Computed values

r²SCAN run on Li2Pt [P6/mmm] (remark: not checked against measurements; the phonons aren't converged; the lattice has imaginary phonons at 295 K in one or more functionals) finished: product of bulk resistivity and electron mean free path for current along a, with constant mean free path = 26.2 ×10⁻¹⁶ Ω m², resistivity–mean free path product for transport along c, constant-λ approximation = 6.71 ×10⁻¹⁶ Ω m², direction-averaged ρ₀λ product (constant mean free path approximation) = 13.3 ×10⁻¹⁶ Ω m²
HSE06 on r2SCAN geometries run on amorphous InZnO_x (In/Zn = 1/5), O atom (bonded to 1 In and 3 Zn at 1.84 to 2.54 Å), non-defective cell, melt-quench realization 2 (remark: such values missed their lab check; a learned potential made the glass) finished: oxygen-17 quadrupolar coupling C_Q = -2.56 MHz